Simulation summary

* Ba2Au3Zn4Ge (P-4m2): DFT-LDA DOS near EF (about ±0.4 eV) 0.476 states/eV per atom
* Tl2TeS3 (Pnma), Pb substituting for Tl, 1 in 8: DFT (PBEsol) cell length a 7.915 Å, lattice parameter b 13.17 Å, unit-cell edge length c 5.998 Å, avg. dopant–NN distance (6 neighbors) 3.048 Å, relative variation of the volume per atom 0.259 %
* Zn2SiO4 (I-42d), C substituting for O, 1 in 16: DFT-LDA (remark: doubtful: it includes the strain energy of another functional's geometry) substitution energy 8.15 eV
* ordered Hg0.25Zn0.75Se (P3m1, no. 156), neutral Se monovacancy (VSe) (site 3 of 4), 32-atom cell: optB88-vdW calculated widest gap in the density of states around EF 0.637 eV, calculated HOMO-LUMO gap 0.637 eV
* BiSbSe2Te (P21/m), sheet, 1 layer: LAK ionization potential 5.76 eV
* Ga6P3As2Sb (Cm), neutral As vacancy (site 1 of 2), 36-atom cell, from the pure elements: DFT (PBEsol) (remark: doubtful) formation energy 2.36 eV
* NbW2Ge2Si4 (Fmm2, no. 42), Hf dopant on a Nb site (HfNb), 1 in 4: r2SCAN+rVV10 (remark: doubtful: it includes the strain energy of another functional's geometry) substitution energy 0.24 eV
* CsRb3Pd2H8 (P-4): DFT (PBEsol) ΔHf -0.31 eV/atom
* fluorite-type PtSn2 (Fm-3m), Sc substituting for Sn, 1 in 16: HSE06 hybrid DFT DOS near EF (about ±0.4 eV) 0.277 states/eV per atom
* Na2LiPSe4(100) surface (I-4, no. 82), 10.7 Å film: AM05 (remark: doubtful: it includes the strain energy of another functional's geometry) surface energy γ 0.20 J/m^2
* LaNiGa3 (I4mm, no. 107), Zn dopant on a Ga site (ZnGa) (6-fold site), 1 in 15: r2SCAN+SOC DOS near EF (about ±0.4 eV) 0.494 states/eV per atom
* TaSn2S4Se2 (P-3m1, no. 164), neutral Sn interstitial (Sn_i), 36-atom cell, from the pure elements: r2SCAN+D3(BJ) formation energy 0.72 eV
* LaIr2Al2(100) surface (P4/nmm, no. 129), 8.5 Å film: r2SCAN+D3(BJ) vacuum work function 3.98 eV
* HfRh2Cu (P4/mmm), neutral O interstitial, 32-atom cell, from the pure elements: DFT (PBEsol) formation energy -0.83 eV
* Y8CTe4Se3 (R-3m, no. 166), neutral Y monovacancy (VY) (13-fold site), 32-atom cell, from the pure elements: r2SCAN meta-GGA formation energy 1.67 eV
* ordered Cd0.5Zn0.5Se0.25Te0.75 (C2, no. 5), I dopant on a Te site (ITe) (site 1 of 2), 1 in 12: r2SCAN meta-GGA cell length a 13.80 Å, lattice parameter b 6.310 Å, unit-cell edge length c 6.298 Å, avg. dopant–NN distance (4 neighbors) 2.979 Å, relative variation of the volume per atom 1.948 %
* Hf4SnC2As (P-6m2), neutral Hf vacancy (site 1 of 2), 32-atom cell: r2SCAN meta-GGA DOS near EF (about ±0.4 eV) 0.381 states/eV per atom
* C40 CrSi2, Li dopant on a Si site (LiSi), 1 in 18: r2SCAN+rVV10 (remark: doubtful: it includes the strain energy of another functional's geometry) substitution energy 0.84 eV
* VMoSi, (10-10) surface slab, about 12 Å thick (on the ordered crystal's own axes), with Nb for the outermost V: HSE06 hybrid DFT vacuum work function 4.65 eV
* Na2MnSnSe4 (I-4): DFT (PBEsol) largest local magnetic moment (spin contribution) 4.112 μB
* reidite (ZrSiO4), La dopant on a Zr site (LaZr), 1 in 4: LMBJ net spin magnetic moment per cell 1 μB, largest local magnetic moment (spin contribution) 0.394 μB
* Ba2Au3Zn4Sn (C222, no. 21): r2SCAN meta-GGA cell length a 6.537 Å, lattice parameter b 6.558 Å, unit-cell edge length c 10.84 Å
* D019 WIr3: optB88-vdW DOS near EF (about ±0.2 eV) 0.557 states/eV per atom
* ordered Zr0.6Ti0.4O (C2/m, no. 12): vdW-DF (remark: doubtful: it includes the strain energy of another functional's geometry) ΔHf -2.65 eV/atom
* BaAg2BiAs (P4/nmm, no. 129): rev-vdW-DF2 DOS near EF (about ±0.4 eV) 0.272 states/eV per atom
* Ca6PtO8 (Fm-3m, no. 225), neutral O interstitial (O_i), 30-atom cell: r2SCAN meta-GGA 50th-percentile optical transition energy 8.417 eV
* GaSbO4 (Pnc2): r2SCAN meta-GGA (remark: doubtful) reciprocal of the direction-averaged inverse hole effective mass 1.727 m_0
* YInAl2 (P4/mmm, no. 123): r2SCAN meta-GGA calculated band gap 0.00 eV
* ordered Ta0.25Nb0.75PtSi (Pm, no. 6): r2SCAN meta-GGA mean atomic volume 15.2 A^3/atom
* CeCoSi (P4/nmm, no. 129), neutral Co antisite on the Si site (CoSi), 24-atom cell, from the pure elements: DFT (PBEsol) formation energy 2.06 eV
* Y2IrSi (C2, no. 5), Au dopant on an Ir site (AuIr), 1 in 7: HSE06 hybrid DFT DOS near EF (about ±0.4 eV) 0.579 states/eV per atom
* Cs2HgF6 (Fm-3m, no. 225): DFT (PBEsol) mean atomic volume 20.8 A^3/atom